Computed values

## OH-terminated m-ZrO$_{2}$($\bar{1}$11) (4.5 bridging OH nm⁻²), surface Zr atom (bonded to 7 O; 1.2 Å below the surface's top heavy atom; one of 3 alike)
PBEsol ΔSCF on r²SCAN+rVV10 geometries results
remark: its lab check passed, but had no case like this; less sure for a transition metal in a compound
Zr 3d5/2 binding energy shift relative to the substrate peak: 0.43 eV

## gaseous bis(cyclopentadienyl)dimethylzirconium (ZrCp2Me2), Zr atom (bonded to 12 C), molecule in isolation
HSE06 ΔSCF on r²SCAN+rVV10 geometries results
remark: its lab check passed, but lacked some of these elements; less sure for a transition metal in a compound
Zr 3d5/2 core-level shift with respect to Zr bound to 4 Cl atoms in gaseous ZrCl$_{4}$: -3.76 eV

## amorphous Al$_{2}$O$_{3}$ with 7.2 OH groups/nm², Zr atom (bonded to 4 Cl, and to 3 O of the surface) of intact adsorbed ZrCl4, θ = 0.90 nm⁻²
HSE06 ΔSCF on r²SCAN+rVV10 geometries results
remark: not checked against measurements; one small patch, and a learned potential made the glass; the surface is metastable, as it has a lower form; a bond of the surface opens; less sure for a transition metal in a compound
Zr 3d5/2 core-level shift with respect to Zr bound to 4 Cl atoms in gaseous ZrCl$_{4}$: -1.86 eV

## bare CoSi$_{2}$(111) slab whose topmost trilayer is Si–Co–Si, Zr atom (bonded to 4 N, and to 3 Co of the surface) of intact adsorbed Zr(NMe2)4, θ = 0.91 nm⁻²
RPBE ΔSCF on r²SCAN+rVV10 geometries results
remark: not checked against measurements; less sure for a transition metal in a compound
core-level Zr 3d5/2 binding-energy shift (relative to Zr bonded to 4 N in gaseous Zr(NMe2)4, after adding the adsorbate-free surface's work function): 0.40 eV

## 4H-SiC(0001), with one OH on each top Si atom, Zr atom (in C8H26N4Zr; bonded to 4 N, and to 3 O of the surface) of reacted Zr(NMe2)4 (turned into C8H26N4Zr (with H2 from the slab, on O)), coverage 1.02 per nm²
r²SCAN ΔSCF on r²SCAN+rVV10 geometries results
remark: not checked against measurements; an idealized termination; other products may be lower; less sure for a transition metal in a compound
core-level Zr 3d5/2 binding-energy shift (relative to Zr bonded to 4 N in gaseous Zr(NMe2)4): 0.92 eV
initial-state part of the Zr 3d5/2 shift (relative to Zr bonded to 4 N in gaseous Zr(NMe2)4): 1.91 eV
final-state (screening) part of the Zr 3d5/2 shift (relative to Zr bonded to 4 N in gaseous Zr(NMe2)4): -0.99 eV

## α-cristobalite SiO2(101) with 4.9 single silanols per nm², Zr atom (in Cl3H2HfO3Zr; bonded to 3 O, and to 2 O of the surface) of the adsorbed product of the step Zr-O-H* + HfCl4 → Zr-O-HfCl3* + HCl (earlier: ZrCl4 binds at O-H and loses Cl as HCl, then H2O replaces the grafted group's Cl with OH, releasing HCl (three times)), coverage 0.61 per nm²
r²SCAN ΔSCF on r²SCAN+rVV10 geometries results
remark: not checked against measurements; the product may have lower forms; less sure for a transition metal in a compound
Zr 3d5/2 core-level shift with respect to Zr bound to 4 Cl atoms in gaseous ZrCl$_{4}$: -0.86 eV
initial-state component of the Zr 3d5/2 binding energy shift with respect to Zr coordinated by 4 Cl atoms in gaseous ZrCl$_{4}$: -0.58 eV
screening contribution to the Zr 3d5/2 binding energy shift with respect to Zr bound to 4 Cl atoms in gaseous ZrCl$_{4}$: -0.28 eV

## dimerized Si(100) (2×1) fully covered by OH/H pairs, one per dimer, with the OH groups in line along one side of the row, Zr atom (bonded to 4 N, and to O of the surface) of intact adsorbed Zr(NMe2)4, θ = 0.85 nm⁻²
PBEsol ΔSCF on r²SCAN+rVV10 geometries results
remark: not checked against measurements; at best metastable, as a reacted form is lower; less sure for a transition metal in a compound
core-level Zr 3d5/2 binding-energy shift (relative to Zr bonded to 4 N in gaseous Zr(NMe2)4): -0.51 eV

## NH$_{2}$/NH-terminated a-Si$_{3}$N$_{4}$ (4.3 NH$_{2}$ nm⁻², 4.3 NH nm⁻²), Zr atom (bonded to 4 N, and to N of the surface) of intact adsorbed Zr(NMe2)4, θ = 0.86 nm⁻²
HSE06 ΔSCF on r²SCAN+rVV10 geometries results
remark: not checked against measurements; one small patch, and a learned potential made the glass; the surface is metastable, as it has a lower form; partly dissociated, with a bond stretched by over 18%; a bond of the surface opens; less sure for a transition metal in a compound
core-level Zr 3d5/2 binding-energy shift (relative to Zr bonded to 4 N in gaseous Zr(NMe2)4): -0.23 eV

## monoclinic HfO$_{2}$($\bar{1}$11) hydroxylated to 2.3 bridged and 2.3 terminal OH groups/nm², Zr atom (in C6H18N3Zr; bonded to 3 N, and to 2 O of the surface) of reacted Zr(NMe2)4 (split into C6H18N3Zr (on Hf and O) and C2H7N (with H from the slab, with no bond to the surface)), θ = 0.76 nm⁻²
HSE06 ΔSCF on r²SCAN+rVV10 geometries results
remark: not checked against measurements; other products may be lower; less sure for a transition metal in a compound
core-level Zr 3d5/2 binding-energy shift (relative to Zr bonded to 4 N in gaseous Zr(NMe2)4): 0.56 eV

## amorphous InGaZnO$_{4}$ with 6.9 OH groups/nm², Zr atom (bonded to 3 N and 5 C, and to O of the surface) of intact adsorbed ZrCp(NMe2)3, θ = 0.86 nm⁻²
HSE06 ΔSCF on r²SCAN+rVV10 geometries results
remark: not checked against measurements; one small patch, and a learned potential made the glass; the surface is metastable, as it has a lower form; at best metastable, as a reacted form is lower; less sure for a transition metal in a compound
core-level Zr 3d5/2 binding-energy shift (relative to Zr bonded to 3 N and 5 C in gaseous ZrCp(NMe2)3): 1.17 eV

## gaseous tetrakis(diethylamido)zirconium (Zr(NEt2)4), Zr atom (bonded to 4 N), molecule in isolation
r²SCAN ΔSCF on r²SCAN+rVV10 geometries results
remark: its lab check passed, but lacked some of these elements; less sure for a transition metal in a compound
Zr 3d5/2 core-level shift with respect to Zr bound to 4 Cl atoms in gaseous ZrCl$_{4}$: -4.26 eV
initial-state component of the Zr 3d5/2 binding energy shift with respect to Zr coordinated by 4 Cl atoms in gaseous ZrCl$_{4}$: -3.68 eV
screening contribution to the Zr 3d5/2 binding energy shift with respect to Zr bound to 4 Cl atoms in gaseous ZrCl$_{4}$: -0.58 eV